{"formula": "CoCl₂ (bulk)", "sg": "R-3m", "case": "etch reaction CoCl2(s) + CO(g) → CoCl2(CO)(g)", "xc": "ωB97M-V//r2SCAN+rVV10", "remark": "only r2SCAN+rVV10 has a lab check's verdict; another spin state is close in energy", "overall reaction energy per atom removed [eV]": 2.60}
{"formula": "CuSe", "sg": "Cmcm", "case": "r2SCAN structure, axes a < b < c", "xc": "r2SCAN + SOC + Boltzmann transport with a constant relaxation time", "remark": "the same calculation in r2SCAN missed its lab check on Hall coefficients for a constant mean free path; a component's sign depends on the scattering that is assumed; so anisotropic that a polycrystal's value can lie far from the mean", "295 K ordinary Hall coeff. (low field, B along a, − for electrons, + for holes) [×10⁻¹⁰ m³/C]": -0.823, "normal Hall coefficient at 295 K (low field along b, negative for n-type conduction) [×10⁻¹⁰ m³/C]": 6.65, "295 K low-field ordinary Hall coefficient (B along c, electrons negative, holes positive) [×10⁻¹⁰ m³/C]": 7.87, "orientation-averaged normal Hall coefficient at 295 K (low field, negative for n-type conduction) [×10⁻¹⁰ m³/C]": 4.57}